Simulation summary

formula, space group, case, theory, remark, result
C2H4 adsorbed on α-cristobalite SiO2(101) with 4.9 Si-CH3 per nm², -, "coverage 0.61 per nm², intact", ωB97M-V//r2SCAN+rVV10, not checked against measurements, binding energy to the surface (negative if bound) -0.22 eV
SiO2:N on Si(001), -, "Si dangling bond (backed by three Si, a model of the Pb1 centre) with added H near the interface, 0.6 Å into the Si from interface 2", r2SCAN, one site in one model; a lower structure may be missing; the same calculation in HSE06 missed its lab check, "passivation reaction energy ΔE_r (products minus reactants, H2 molecules as the atom reservoir, E_F at mid-gap of Si) -1.18 eV"
Ge, "Fd-3m, cubic", "Ge primary knock-on atom (PKA), bonded to 4 Ge, 144-atom cell at 0 K, kicked along [-1 -0.48 0.9], 16° from pointing at a bonded neighbour, on a line that passes 0.7 Å from the Ge atom 2.4 Å ahead, one trajectory after a recoil of 13.1 eV", r2SCAN molecular dynamics, -, potential energy relative to the perfect crystal at 6.87 fs 1.25 eV; potential energy relative to the perfect crystal at 8.87 fs 2.21 eV; potential energy relative to the perfect crystal at 13.22 fs 4.99 eV; potential energy relative to the perfect crystal at 18.67 fs 7.06 eV; potential energy relative to the perfect crystal at 28.16 fs 3.87 eV; potential energy relative to the perfect crystal at 40.74 fs 3.74 eV
clean TiSi2(001) with the C54 structure, -, "reaction Mo(MeCp)(CO)2(NO) → Mo(MeCp)(CO)2* + NO* (Mo(MeCp)(CO)2(NO) = dicarbonyl(methylcyclopentadienyl)(nitrosyl)molybdenum), 1.57 nm² cell, gas at 10 Pa", transition-state theory on optB88-vdW//r2SCAN+rVV10, "r2SCAN+rVV10 missed its lab check on sticking probabilities; from a constrained structure, not a true saddle; the adsorbed molecule has a nearly broken bond; the slab has a lower form; with estimated vibrations", "common logarithm of the net per-site reaction rate in s⁻¹ at 150 °C, competition from other reactions ignored 4.2; common logarithm of the net per-site reaction rate in s⁻¹ at 250 °C, competition from other reactions ignored 4.2; common logarithm of the net per-site reaction rate in s⁻¹ at 350 °C, competition from other reactions ignored 4.1; common logarithm of the net per-site reaction rate in s⁻¹ at 450 °C, competition from other reactions ignored 4.0"
gaseous Co(NH2NH)(CO)3, -, -, r2SCAN-D4//ωB97X-D3(BJ), -, ΔE(singlet → triplet) 70.3 kJ mol⁻¹
gaseous RhI(CO)2, -, name: dicarbonyliodorhodium, ωB97M-V//ωB97X-D3(BJ), "not checked against measurements; probably a little low, as the bonds to iodine come out too short", vertical first electron affinity 1.85 eV; VDE of the anion 2.82 eV
(01-12) face of α-AlF3 after addition of one AlF3 formula unit, -, "ligand transfer F* + BBr3 → Br* + BFBr2, which hands Br to the added Al atom (originally bonded to 5 F), 1.92 nm² cell", rev-vdW-DF2//r2SCAN+rVV10, r2SCAN+rVV10 missed its lab check on barriers; the barrier may be largely the molecule's release from another site, "ΔE‡ relative to the adsorbed state 0.84 eV; transition state energy with respect to the separated reactants 0.27 eV; reverse reaction barrier with the products still adsorbed 1.11 eV; maximum energy climb along the path through desorption, from any state to a later one 0.84 eV"
Sc-doped wurtzite AlN with Sc on 37.5% of cation sites, -, "stress-free, one quasi-random Al30Sc18N48 cell, uniform polarization reversal through the layered hexagonal structure", r2SCAN+rVV10, not checked against measurements, "energy of the switched state relative to the initial state, with the dopant sites unchanged -0.6 meV per formula unit"
product complex of the gas-phase reaction Zr(N(CH3)2)4 + SiH3NHSiH3 → Zr(N(SiH3)2)(N(CH3)2)3 + HN(CH3)2, -, singlet; second reactant: a molecular model of an imide bridge; surface modeled: silicon nitride, ωB97X-D3(BJ), -, H-N internuclear distance for the bond formed in going from reactants to products 1.02 Å; Mayer bond order of the H–N bond formed in the reaction 0.93
monoclinic HfO2, "P21/c, monoclinic", "Ru(Hf) center, charge +2, spin 1, about C1 symmetry, nucleus: O with 1 Ru at 2.02 Å and 3 Hf at 2.19 to 2.31 Å, 2.02 Å from the atom with the most spin", HSE06, -, ¹⁷O Fermi contact term -2.93 MHz; anisotropic ¹⁷O hyperfine coupling constant b (A∥ = a + 2b) 4.48 MHz; ¹⁷O quadrupole coupling constant -6.86 MHz; EFG asymmetry parameter η 0.18; ∫(ρ↑ − ρ↓) dV over the atom's Voronoi cell 0.045 electrons; net s-electron spin within the atom's projector augmented-wave sphere 0.001 electrons
bare Ir(111) slab, -, "surface Ir atom (bonded to 9 Ir, and to Ru of the adsorbate; 0.1 Å above the adsorbate-free surface's top heavy atom; one of 3 alike) beside the adsorbed product of the step RuCp2 → Ru(C5H5)* + C5H5*, coverage 0.98 per nm²", RPBE ΔSCF on r2SCAN+rVV10 geometries, "its lab check passed, but had no case like this; the product may have lower forms", "E_B(Ir 4f7/2) (E_F = 0, calibrated to one experimental line) 60.52 eV; Ir 4f7/2 CLS relative to the substrate component -0.29 eV"
gas-phase reaction Se(tBu)2 → SeH(tBu) + Me2C=CH2, -, -, CCSD(T)//PBE0-D3(BJ), not checked against measurements, ΔrH(298 K) 70.6 kJ mol⁻¹
interstitial H near the interface of Al2O3 on Al0.25Ga0.75N(0001), -, "1.2 Å into the amorphous Al2O3 from interface 1, the Ga face, (0001), of Al0.25Ga0.75N against Al2O3, bonded to 1 O at charge +1, bonded to 1 Al at charge -1", HSE06, "one site in one model; a metastable level; the H stays a proton, with its electrons on the stack's own atoms; its depth differs with its charge; this method missed its lab check; includes rebonding", "vertical trap level above E_V of Al0.25Ga0.75N, charge state -1 → 0 0.24 eV; reorganisation energy released in charge state 0 after vertical charge transition from -1 2.61 eV; mass-weighted displacement ΔQ between charge states 0 and -1 6.3 amu^½ Å"
one Si atom on free-standing graphene with a divacancy, -, -, rev-vdW-DF2 on r2SCAN+rVV10 geometries, "r2SCAN+rVV10 missed the one such barrier measured; partly strain, at r2SCAN+rVV10's lattice constant", saddle-point energy for passage through the sheet relative to the isolated atom -2.55 eV
Mo(110) with a terrace F density of 0.9 per nm², -, "etch step *MoO2 + *F → MoO2F(g) (the Mo is an adatom, and takes F from the terrace), 1.12 nm² cell", r2SCAN+rVV10, -, "Mo-F separation at the saddle point (bond formed in the reaction) 2.57 Å; Mo-F distance at the transition state, a bond that the reaction breaks, shorter of two 2.93 Å; Mo–F distance at the saddle point, longer of two bonds broken by the reaction 3.62 Å; ν_imag of the transition state (lower bound) 164 cm^-1"
[B(H3SiO4)(OH)2] (solvent: water), -, "trigonal planar, singlet, ligand bound by 1 O, protonated at O ×3; ligand, in any protonation state: silicate", ωB97M-V/SMD//B3LYP-D4 with 12 explicit outer waters, -, Σq_IAO(outer H2O) 0.19 e
CH2OH adsorbed on Si-terminated Mo5Si3(110), -, -, RPBE//rev-vdW-DF2, the same calculation in rev-vdW-DF2 missed its lab check, formation energy w.r.t. CH4(g) + H2O(g) + H2(g) 1.71 eV
SiMe2(NMe2)2 adsorbed on bare TiN(100), -, "coverage 0.86 per nm², intact", r2SCAN+rVV10, this method missed its lab check, binding energy to the surface (negative if bound) -1.43 eV
"180° domain wall parallel to (11-20) in InN (wurtzite, P6_3mc)", -, "the armchair inversion boundary, at +4% biaxial strain across the polar axis", r2SCAN+rVV10, not checked against measurements; one structure has almost no gap, domain wall energy 197.6 mJ/m²; areal energy barrier for rigid domain-wall motion by one step 120.0 mJ/m²
gas-phase reaction SiHCl3 + HN(CH3)2 → SiCl3N(CH3)2 + H2, -, -, ωB97X-D3(BJ), -, reaction entropy change ΔS at 298 K and a pressure of 1 bar -40.5 J/(mol K); change in zero-point energy on reaction -20.8 kJ mol⁻¹
CHNH* → CH* + NH* over Ni-terminated δ-Ni2Si (100) (b < a < c), -, -, rev-vdW-DF2, this method missed its lab check, "E_TS − E_IS, with the adsorbed reactant as initial state 1.45 eV"
surface reaction Al(N(CH3)3)_ad → Al_ad + N(CH3)3_ad on the (111) facet of Rh, -, -, rev-vdW-DF2, this method puts whole depositions too far uphill, "energy change of the surface reaction, each species adsorbed on its own 0.29 eV"
substitutional As at the Mo site 2.3 Å below the Mo/Si-terminated (110) surface of tetragonal MoSi2, -, As relaxes off the site, rev-vdW-DF2, "this method missed its lab check on pure metals; metastable, as a structure with a displaced host atom lies lower", "As-on-Mo defect formation energy E_f (chemical potentials: gas-phase AsH3 − 3/2 H2 for As, elemental solid for Mo) 3.05 eV; segregation energy E_seg with respect to the same type of site at a depth of 4.6 Å (negative if this site is favoured) -1.06 eV"
gas-phase ion-pair formation e⁻ + BCl3(OMe2) → BCl3⁻ + Me2O⁺ + e⁻, -, -, ωB97M-V//ωB97X-D3(BJ), not checked against measurements, thermochemical threshold at 0 K 9.87 eV